Computed values

formula & system & theory & remark & thermochemical onset at 0 K [eV] \\
\hline
gas-phase dissociative ionization e⁻ + S(NMe2)2 → S(NMe2)⁺ + NMe2 + 2 e⁻ & - & r²SCAN-D4//ωB97X-D3(BJ) & not checked against measurements & 9.60 \\
gas-phase dissociative ionization e⁻ + 1,2,4,5-C6H2F4 → C6H2F3⁺ (SMILES Fc1[c]cc(F)c(F)c1) + F + 2 e⁻ & parent molecule: 1,2,4,5-tetrafluorobenzene & CCSD(T)//ωB97X-D3(BJ) & - & 14.66 \\
gas-phase dissociative ionization e⁻ + Hf(NMe2)3(O2CH) → Hf(NMe2)2(O2CH)⁺ + NMe2 + 2 e⁻ & - & PBE0-D3(BJ)//ωB97X-D3(BJ) & not checked against measurements & 9.10 \\
gas-phase dissociative ionization e⁻ + Ti(MeCp)H3 → TiH3⁺ (rearranged) + MeCp + 2 e⁻ & - & ωB97M-V//ωB97X-D3(BJ) & not checked against measurements; unsure, as CCSD(T) disagrees & 10.85 \\
gas-phase ion-pair formation e⁻ + InMe2(NMe3) → InMe(NMe3)⁺ + CH3⁻ + e⁻ & - & CCSD(T)//ωB97X-D3(BJ) & not checked against measurements & 7.66 \\
the gas-phase dissociative ionization e⁻ + ScH(NEtMe)2 → ScH(NEtMe)⁺ + NEtMe + 2 e⁻ & - & PBE0-D3(BJ)//ωB97X-D3(BJ) & not checked against measurements & 9.22 \\
the gas-phase dissociative ionization e⁻ + MoO2(NH2)(iPr-amd) → MoO2(iPr-amd)⁺ + NH2 + 2 e⁻ & iPr-amd: N,N'-diisopropylacetamidinato & PBE0-D3(BJ)//ωB97X-D3(BJ) & not checked against measurements & 9.74 \\
gas-phase dissociative electron attachment e⁻ + W(vtms)(CO)4 → W(CO)4⁻ + SiMe3(vinyl) & vtms: vinyltrimethylsilane & ωB97M-V//ωB97X-D3(BJ) & not checked against measurements & 0.26 \\
the gas-phase dissociative ionization e⁻ + AlCl3(thf) → AlCl3⁺ + THF + 2 e⁻ & thf: tetrahydrofuran & CCSD(T)//ωB97X-D3(BJ) & not checked against measurements & 13.16 \\
gas-phase dissociative ionization e⁻ + RuH(hfac)(CO)2 → Ru(hfac)(CO)2⁺ + H + 2 e⁻ & hfac: hexafluoroacetylacetonato & ωB97M-V//ωB97X-D3(BJ) & not checked against measurements & 11.16 \\
gas-phase dissociative electron attachment e⁻ + Mg(SiMe3)Cl → Mg(SiMe3)⁻ + Cl & - & ωB97M-V//ωB97X-D3(BJ) & not checked against measurements & 3.99 \\
gas-phase dissociative electron attachment e⁻ + La(OH)(OiPr)2 → La(OH)(OiPr) + OiPr⁻ & - & r²SCAN-D4//ωB97X-D3(BJ) & not checked against measurements & 2.81 \\